{"formula": "Ga4NP3", "sg": "Amm2, orthorhombic", "xc": "r2SCAN", "enthalpy of formation [eV/atom]": -0.37}
{"formula": "Ag5Pt3", "sg": "R-3m, rhombohedral", "xc": "PET-OMAD-S (machine-learned potential)", "enthalpy of formation [eV/atom]": 0.00}
{"formula": "Sc4C3", "sg": "I-43d, cubic", "xc": "SG4", "enthalpy of formation [eV/atom]": -0.51}
{"formula": "Ag2SiS3", "sg": "Cc, monoclinic", "xc": "HSE06", "enthalpy of formation [eV/atom]": -0.47}
{"formula": "AgAlTe2", "sg": "P-4m2", "xc": "LAK", "enthalpy of formation [eV/atom]": -0.40}
{"formula": "Cd3SeSTe", "sg": "C2221", "xc": "LDA", "remark": "doubtful: it includes the strain energy of another functional's geometry", "enthalpy of formation [eV/atom]": -0.49}
{"formula": "TaRuCoZn", "sg": "F-43m", "xc": "LDA", "enthalpy of formation [eV/atom]": -0.32}
{"formula": "GaMgBa", "sg": "P4/nmm, tetragonal", "xc": "vdW-DF3-opt1", "remark": "doubtful: it includes the strain energy of another functional's geometry", "enthalpy of formation [eV/atom]": -0.36}
{"formula": "Ti3Mo3IrAl", "sg": "R3", "xc": "PBEsol", "enthalpy of formation [eV/atom]": -0.41}
{"formula": "Al2CaAs2", "sg": "R-3m, rhombohedral", "xc": "WC", "enthalpy of formation [eV/atom]": -0.72}
{"formula": "BaSb2Te4", "sg": "R-3m, rhombohedral", "xc": "SCAN", "remark": "doubtful: it includes the strain energy of another functional's geometry", "enthalpy of formation [eV/atom]": -0.56}
{"formula": "SnGaAlI6", "sg": "R3, rhombohedral", "xc": "SevenNet-0+D3(BJ) (machine-learned potential)", "enthalpy of formation [eV/atom]": -0.84}
{"formula": "Zn7Se4S2Te", "sg": "Cm, monoclinic", "xc": "HSE06", "enthalpy of formation [eV/atom]": -0.85}
{"formula": "Mn4ZnS2Te3", "sg": "R3m, rhombohedral", "xc": "PET-OMat-S (machine-learned potential)", "enthalpy of formation [eV/atom]": -0.30}
{"formula": "Al2Ga2InAs5", "sg": "Imm2, orthorhombic", "xc": "r²SCAN+D3(BJ)-ATM", "enthalpy of formation [eV/atom]": -0.48}
{"formula": "TeP2O6F2", "sg": "P-3", "xc": "r²SCAN+D3(BJ)", "enthalpy of formation [eV/atom]": -2.08}
{"formula": "PtAg3Mg4Sb4", "sg": "P-43m, cubic", "xc": "r²SCAN-L", "enthalpy of formation [eV/atom]": -0.33}
{"formula": "Ru2Ni", "sg": "I4/mmm", "xc": "r²SCAN-L", "remark": "doubtful: it includes the strain energy of another functional's geometry", "enthalpy of formation [eV/atom]": 0.14}
{"formula": "YGe2TaO8", "sg": "I-4m2, tetragonal", "xc": "LDA", "enthalpy of formation [eV/atom]": -2.74}
{"formula": "AuBa", "sg": "P63/mmc, hexagonal", "xc": "SG4", "enthalpy of formation [eV/atom]": -0.54}
{"formula": "La2Cu2I", "sg": "P-6m2", "xc": "MACE-MPA-0 (machine-learned potential)", "enthalpy of formation [eV/atom]": -0.67}
{"formula": "ZnMgS2", "sg": "I41/amd, tetragonal", "xc": "GAM", "remark": "doubtful: it includes the strain energy of another functional's geometry", "enthalpy of formation [eV/atom]": -0.60}
{"formula": "As2OSe2", "sg": "P21, monoclinic", "xc": "rVV10", "enthalpy of formation [eV/atom]": -0.47}
{"formula": "inverse perovskite InTi3N", "xc": "r2SCAN", "enthalpy of formation [eV/atom]": -0.98}